crystal	symmetry	case	method	remark	result
La2 Li1 S5 Sb1	Pnma	-	r2SCAN meta-GGA	-	mean atomic volume 22.2 A^3/atom
Ge1 Sb2 Te1	P6_3mc	-	HSE06 hybrid DFT	without spin-orbit coupling	computed bandgap energy 0.08 eV
Se1 Sn1	R3m	(01-12)-oriented surface	r2SCAN+rVV10	-	specific surface energy 0.32 J m-2
MoRu6Al5	Immm	-	r2SCAN meta-GGA	-	net magnetic moment μ 0.00 μB/atom
Ba1 P2 Zn2	P-3m1	-	r2SCAN meta-GGA	-	crystallographic density Dx 4.97 g/cm^3; E_coh 3.15 eV per atom
Ge4 Si1 Te5	R3m	-	HSE06 hybrid DFT	-	computed smallest valence-to-conduction band separation at the same k-point 0.84 eV
Al2 Be1 Ge1 N4	I-42m	-	r2SCAN meta-GGA	-	crystallographic density Dx 4.04 g/cm^3; decomposition energy (negative if stable) 38 meV/atom; E_coh 5.41 eV per atom
rhombohedral CaC6	-	-	r2SCAN meta-GGA	-	modulus of elasticity in shear 113 GPa; modulus of elasticity 276 GPa